Simulation summary

Co5Si in P4/mmm, no. 123 by mBEEF -> density of electronic states g(E) within roughly 0.2 eV on either side of the Fermi level 0.545 states/eV per atom, spin polarisation near the Fermi level -42.22 %, largest atomic spin magnetic moment 1.907 μ_B
Au6Pd2Hf, (100) film, thickness ≈ 12 Å, indices referred to the ordered cell, Ag substituted for the outermost Au by HSE06 -> density of electronic states g(E) within roughly 0.2 eV on either side of the Fermi level 0.339 states/eV per atom
Y3PtIn3Sn2, (10-10) film, about 13 Å thick (on the ordered crystal's own axes), with Pb for the outermost Sn by HSE12s+SOC -> density of electronic states g(E) within roughly 0.2 eV on either side of the Fermi level 0.271 states/eV per atom
(1 0 0) Nb2S surface in C2/m, no. 12, 20.4 Å thin film by HSE06 -> density of electronic states g(E) within roughly 0.2 eV on either side of the Fermi level 0.412 states/eV per atom
BaMg2Ag2Ga2 in R-3m, (11-20) surface, 11.3 Å film by HSE06 (remark: doubtful) -> density of electronic states g(E) within roughly 0.2 eV on either side of the Fermi level 0.453 states/eV per atom
(1 0 0) Sn4PSe3 surface in I4/mmm, no. 139, 8.7 Å thin film by LDA -> density of electronic states g(E) within roughly 0.2 eV on either side of the Fermi level 0.327 states/eV per atom
Ti3N in R-3c, no. 167 by HSE06 -> density of electronic states g(E) within roughly 0.2 eV on either side of the Fermi level 0.511 states/eV per atom
ScHf2N3 in P-3m1, (11-20) surface, 9.5 Å film by mBEEF -> density of electronic states g(E) within roughly 0.2 eV on either side of the Fermi level 0.450 states/eV per atom
(1 1 0) RuTa3 surface in Fm-3m, no. 225, 9.0 Å thin film by PBEsol -> density of electronic states g(E) within roughly 0.2 eV on either side of the Fermi level 0.983 states/eV per atom
(1 1 0) Ga4Mg2Ca3 surface in C2/m, no. 12, 12.4 Å thin film by PBEsol -> density of electronic states g(E) within roughly 0.2 eV on either side of the Fermi level 0.685 states/eV per atom
In3Pd2PtY3 in P-62m, no. 189 by GAM -> density of electronic states g(E) within roughly 0.2 eV on either side of the Fermi level 0.708 states/eV per atom
Co4GaSe8 in F-43m, (001) surface, 10.0 Å film by PBEsol -> density of electronic states g(E) within roughly 0.2 eV on either side of the Fermi level 0.475 states/eV per atom
ZnNiCoGe in F-43m, no. 216 by r2SCAN -> density of electronic states g(E) within roughly 0.2 eV on either side of the Fermi level 0.261 states/eV per atom, Fermi-surface average of v_F 7.783 10⁵ m/s, spin polarisation near the Fermi level 17.49 %, largest atomic spin magnetic moment 1.249 μ_B
(10-10) SnRh3 surface in P63/mmc, no. 194, 4.8 Å thin film by LDA -> density of electronic states g(E) within roughly 0.2 eV on either side of the Fermi level 1.369 states/eV per atom
(1 0 0) Pt2GeBi surface in Pbcm, no. 57, 7.8 Å thin film by SG4 -> density of electronic states g(E) within roughly 0.2 eV on either side of the Fermi level 0.553 states/eV per atom
AgLa2Si, (010) film, slab thickness of about 9 Å, surface indexed in the ordered cell by AM05 -> density of electronic states g(E) within roughly 0.2 eV on either side of the Fermi level 0.937 states/eV per atom
(0 0 1) Pt5RhTa6 surface in Immm, no. 71, 17.8 Å thin film by HISS -> density of electronic states g(E) within roughly 0.2 eV on either side of the Fermi level 0.478 states/eV per atom
(1 1 0) MnNb4Ta3 surface in P4/mmm, no. 123, 9.1 Å thin film by HISS (remark: doubtful: the cells may be in different spin or electronic states, so their differences needn't come from the stated change) -> density of electronic states g(E) within roughly 0.2 eV on either side of the Fermi level 0.779 states/eV per atom
Fe5Co3Pd2 in P4/mmm, (110) surface, 7.7 Å film by HSE06 -> density of electronic states g(E) within roughly 0.2 eV on either side of the Fermi level 0.180 states/eV per atom, largest atomic spin magnetic moment 3.541 μ_B
Ir2In5, (001) film, about 11 Å thick, with Ga for the outermost In by HSE06 -> density of electronic states g(E) within roughly 0.2 eV on either side of the Fermi level 0.312 states/eV per atom
NiTaSi in R-3m, no. 166 by MS-B86bl -> density of electronic states g(E) within roughly 0.2 eV on either side of the Fermi level 0.527 states/eV per atom
(11-20) GaMn4C2As surface in P-6m2, no. 187, 5.8 Å thin film by r2SCAN -> density of electronic states g(E) within roughly 0.2 eV on either side of the Fermi level 0.466 states/eV per atom, spin polarisation near the Fermi level 1.02 %, largest atomic spin magnetic moment 3.022 μ_B
CoGe2 in I4/mcm, (101) surface, 9.4 Å film by HSE06 -> density of electronic states g(E) within roughly 0.2 eV on either side of the Fermi level 0.379 states/eV per atom
(1 0 1) ordered Ta0.8Nb0.2Mo surface in P4/mmm, no. 123, 9.4 Å thin film by HSEsol -> density of electronic states g(E) within roughly 0.2 eV on either side of the Fermi level 0.671 states/eV per atom
(0 0 1) AuPd2 surface in C2/c, no. 15, 4.6 Å thin film by r2SCAN -> density of electronic states g(E) within roughly 0.2 eV on either side of the Fermi level 1.641 states/eV per atom
(1 1 0) RhRuHf2 surface in Fm-3m, no. 225, 9.1 Å thin film by r2SCAN -> density of electronic states g(E) within roughly 0.2 eV on either side of the Fermi level 0.504 states/eV per atom
Zr2MoGe6 in C222, (001) surface, 20.6 Å film by PBEsol (remark: doubtful) -> density of electronic states g(E) within roughly 0.2 eV on either side of the Fermi level 0.407 states/eV per atom
(0 1 0) Cu2I3 surface in Cc, no. 9, 6.1 Å thin film by PBEsol -> density of electronic states g(E) within roughly 0.2 eV on either side of the Fermi level 1.411 states/eV per atom
HgPd in P213, no. 198 by MS-PBEl -> density of electronic states g(E) within roughly 0.2 eV on either side of the Fermi level 0.424 states/eV per atom
GdPdSb in P63mc, (10-10) surface, 15.8 Å film by PBEsol -> density of electronic states g(E) within roughly 0.2 eV on either side of the Fermi level 0.256 states/eV per atom, spin polarisation near the Fermi level 27.00 %, largest atomic spin magnetic moment 6.972 μ_B
(10-10) Al3Ru6NbTi2 surface in P-3m1, no. 164, 7.4 Å thin film by HSE06 -> density of electronic states g(E) within roughly 0.2 eV on either side of the Fermi level 0.389 states/eV per atom
RhIr2Mg6, (0001) film, thickness ≈ 8 Å, indices referred to the ordered cell, Hg substituted for the outermost Mg by BLYP -> density of electronic states g(E) within roughly 0.2 eV on either side of the Fermi level 0.449 states/eV per atom